{"compound": "2×1 reconstruction of Si(100) saturated with one H per dimer atom, compared against amorphous SiO₂ carrying 4.1 OH per nm²", "system": "initial uptake of AsH3 with no inhibitor, precursor partial pressure 10 Pa", "method": "transition-state theory on ωB97M-V//r2SCAN+rVV10 (no better than guessing on published processes)", "remark": "r2SCAN+rVV10 missed its lab check on sticking probabilities; first steps on ideal surfaces, not a film's selectivity; one patch of a glass that a learned potential made; the limits are for a further step that takes 1 s or no time; the slab has a lower form; this approach missed its lab check on selectivity", "lower bound on log10 of the uptake rate on hydrogen-terminated silicon relative to SiO₂ at 400 °C": 1.5, "lower bound on log10 of the uptake rate on hydrogen-terminated silicon relative to SiO₂ at 500 °C": 1.3, "lower bound on log10 of the uptake rate on hydrogen-terminated silicon relative to SiO₂ at 600 °C": 0.9, "upper limit of log10 selectivity (ratio of uptake rates) for H-terminated Si over SiO₂ at 400 °C": 4.8, "upper limit of log10 selectivity (ratio of uptake rates) for H-terminated Si over SiO₂ at 500 °C": 4.2, "upper limit of log10 selectivity (ratio of uptake rates) for H-terminated Si over SiO₂ at 600 °C": 3.5}